First-principles data

compound	symmetry	method	result	expt.
L10 MnPt	-	r2SCAN	crystallographic density Dx 14.13 g/cm³; ΔE vs. competing phases -172 meV per atom; cohesive energy Ec 5.21 eV atom⁻¹; N(EF) 0.09 per eV per atom	-
Bi3N2O10	P2	optB86b-vdW	crystallographic density Dx 6.96 g/cm³; ΔE vs. competing phases 26 meV per atom	-
Bi24Pb3S4Se12Te12Th	Cm	r2SCAN+rVV10	crystallographic density Dx 7.91 g/cm³; ΔE vs. competing phases 50 meV per atom; cohesive energy Ec 3.10 eV atom⁻¹; N(EF) 0.18 per eV per atom	-
Ge2Pd6Te	P-62m	r2SCAN+rVV10	crystallographic density Dx 10.64 g/cm³; ΔE vs. competing phases 95 meV per atom; cohesive energy Ec 4.53 eV atom⁻¹; N(EF) 0.33 per eV per atom	-
Zr3Se	P4/nmm	r2SCAN	crystallographic density Dx 6.64 g/cm³; ΔE vs. competing phases 92 meV per atom; cohesive energy Ec 5.59 eV atom⁻¹; N(EF) 0.92 per eV per atom	-
Ba2BiCaO6	Fm-3m	r2SCAN+rVV10	crystallographic density Dx 6.43 g/cm³; cohesive energy Ec 4.94 eV atom⁻¹; N(EF) 0.60 per eV per atom	-
O4SeTe	Pca2_1	r2SCAN+rVV10	crystallographic density Dx 5.11 g/cm³; ΔE vs. competing phases 32 meV per atom; cohesive energy Ec 3.68 eV atom⁻¹	O4SeTe (Cc): density 4.927 g/cm³ (X-ray diffraction)
La3LiMgO6	R-3c	r2SCAN	crystallographic density Dx 6.09 g/cm³; cohesive energy Ec 6.20 eV atom⁻¹	-